DFT results

An In atom (neighbours O at 2.11, 2.19, 2.24, 2.26 and 2.27 Å; H at 1.86 Å; nearest metal In at 3.26 Å; 1.86 Å from the defect) at interstitial H (charge -1; as H on metal; nearest metals In at 1.9 Å, In at 2.0 Å, Zn at 3.1 Å, Zn at 3.3 Å and Zn at 3.5 Å) in In-Ga-Zn oxide (amorphous, 2:1:2 metal atomic ratio) was studied in r2SCAN ΔSCF (remark: not checked against measurements; a learned potential made the glass; usually not the lowest form at this charge; includes a lasting rearrangement of the glass; without the cell's charged background, about 0.2 eV higher per unit of positive charge), where its ΔE_B(In 3d) with respect to the pristine-film In average equals -0.07 eV.
the reaction Ru(EtCp)* + O* → Ru(cyclo[C(CH2CH3)CCHCHCH])* + OH* on Ru(10-15) was studied in optB88-vdW//rev-vdW-DF2 (remark: this method puts whole depositions too far uphill), where its energy of reaction with all species adsorbed separately equals 0.56 eV.
A Cl atom (bonded to Al; one of 3 alike) of intact adsorbed AlCl3 on a-SiO2 (4.1 Si-CH3/nm²) (at a coverage of 0.69/nm²) was studied in PBEsol ΔSCF on r2SCAN+rVV10 geometries (remark: not checked against measurements; one small patch, and a learned potential made the glass), where its Cl 2p3/2 binding energy minus that of Cl bonded to Al in gaseous AlCl3 equals -2.61 eV.
A freestanding (0001) thin film (t = 0.72 nm) of hexagonal tantalum nitride (TaN) (space group P-6m2) (conduction along [11-20] at 300 K, ordered array of 6.7 nitrogen adatoms per nm² on the upper face of 5 atomic layers ending in tantalum on both sides) was studied in RPBE on rescaled r2SCAN geometries (remark: not checked against measurements), where its G_ball/W equals 7.02 G₀/nm, its ballistic Landauer conductance per cross-sectional area G/A equals 0.747 ×10¹⁵ S/m², its bulk-normalized ballistic conductance per area equals 18.1 and its fraction of bulk conductivity at the same constant scattering time equals 15.5.
a free-standing (100) slab of antipolar orthorhombic (Pbca) ZrO2 with 7 cation layers (indexed with a = 10.1 Å, b = 5.3 Å, c = 5.1 Å, no adsorbates) was studied in LDA on r2SCAN+rVV10 geometries (remark: not checked against measurements), where its E_surf (mean of both faces) equals 2.11 J/m2, its excess energy over the monoclinic bulk crystal (space group P21/c) equals 530.7 meV per cation, its bulk energy of the parent phase with respect to monoclinic P21/c bulk equals 26.4 meV per cation and its magnitude of the vacuum-level step across the film equals 0.12 eV.
the gas-phase reaction Sn(OiPr)4 + H2O → Sn(OH)(OiPr)3 + iPrOH was studied in ωB97M(2)//PBE0-D3(BJ) (remark: not checked against measurements), where its 298 K reaction enthalpy equals 8.4 kJ mol⁻¹.
Within PBEsol on r2SCAN geometries, 1/2[1-10](111) slip in cubic silicon carbide (SiC) (space group F-43m) (shuffle-set slip, ε_zz = +3% (z along the slip-plane normal), with the work term for the corresponding constant stress) (remark: not checked against measurements) is found to have an unstable stacking fault energy γ_usf with relaxation only normal to the slip plane of 3539 mJ/m².
Within DFT (PBEsol), monoclinic P21/c ZrO2 doped with 6.25% Te on the cation sites (zero stress, one Zr30Te2O64 special quasirandom structure (SQS)) (remark: not checked against measurements) is found to have an average ion-clamped dielectric constant ε_∞ of 5.45.
A freestanding (110) thin film (t = 1.36 nm) of cubic iridium (Ir) (space group Fm-3m) (at 300 K, for charge transport in the [001] direction in a slab of 10 atomic planes) was studied in RPBE on rescaled r2SCAN geometries (remark: not checked against measurements), where its G_ball/W equals 20.3 G₀/nm, its ballistic Landauer conductance per cross-sectional area G/A equals 1.14 ×10¹⁵ S/m², its bulk-normalized ballistic conductance per area equals 0.568 and its fraction of bulk conductivity at the same constant scattering time equals 0.283.
The Ti_Si defect in sinoite (disilicon dinitride oxide) (charge -1, spin 1/2, about C1 symmetry, nucleus: Si with 1 O at 1.63 Å and 3 N at 1.67 to 1.74 Å, 3.02 Å from the atom with the most spin) was studied in r2SCAN on HSE06 geometries, where its N↑ − N↓ in the atom's Voronoi cell equals 0.004 electrons.
a slab model of the monoclinic HfO2 (111) surface (P21/c, free-standing, 5 cation layers) (with 1 adsorbed NH3 per face in a 49 Å² surface unit cell) was studied in one-shot HSE06 on r2SCAN+rVV10 orbitals and geometries (remark: not checked against measurements; sensitive to the arrangement of H; the k-mesh can miss a band edge), where its χ (bulk CBM, two-surface average) equals 1.12 eV.
Within rev-vdW-DF2//r2SCAN+rVV10, the reaction BuNH2 → C4H10N* + H* (by N-H scission; BuNH2 = butylamine) on bare Mo(110) surface (1.12 nm² surface unit cell) (remark: not checked against measurements) is found to have a ΔE, separated reactants → adsorbed products of -2.29 eV.
Within rev-vdW-DF2, the surface reaction CHOH* → COH* + H* on the Si-terminated MnP-type RhSi(011) surface (axes b < a < c) (remark: this method missed its lab check) is found to have a forward barrier E_a,fwd, referenced to the adsorbed reactant of 1.39 eV.
L10 titanium aluminide was studied in r2SCAN meta-GGA (remark: not checked against measurements), where its product of bulk resistivity and electron mean free path for current along a, with constant mean free path equals 8.44 ×10⁻¹⁶ Ω m², its (ρ₀λ)_c, constant mean free path equals 10.7 ×10⁻¹⁶ Ω m² and its orientation-averaged ρ₀λ figure of merit in the constant-mean-free-path approximation equals 9.07 ×10⁻¹⁶ Ω m².
Within harmonic transition-state theory on optB88-vdW//rev-vdW-DF2, the reaction Sc(Me-amd)Cp2* → Sc(CH3NC(CH3)NCH2)Cp2* + H* on Al/Sc-terminated Al3Sc(111) (Me-amd: N,N'-dimethylacetamidinate) (remark: the same calculation in rev-vdW-DF2 missed its lab check on barriers) is found to have a log10 of the rate constant of the forward reaction in s⁻¹ at 200 °C of 1.8, a log10 of the rate constant of the forward reaction in s⁻¹ at 300 °C of 3.7, a log10 of the rate constant of the forward reaction in s⁻¹ at 400 °C of 5.1, a log10 of the reverse rate constant in s⁻¹ at 300 °C, per site at unit coverages of 1.9 and a log10 of the reactive sticking probability at 300 °C of -4.6.
Within r2SCAN+rVV10, one Cl2 molecule in methylated silica glass (SiCOH) with three Si atoms for every two methyl groups (simulation cell Si27C18O45H54) (at rest in the deepest energy well of a single cell, centered 1.96 Å from the closest atom of the undisturbed matrix, with a closest contact of 2.74 Å between Cl and H) (remark: the glass is a bond-switching model; for the intact gas, which may also react with the glass) is found to have a QTAIM charge of the molecule of -0.02 e, an intramolecular bond length of 1.993 Å, a displacement of the most displaced atom of the amorphous host of 0.91 Å and a ΔE_strain of the amorphous host of 0.16 eV.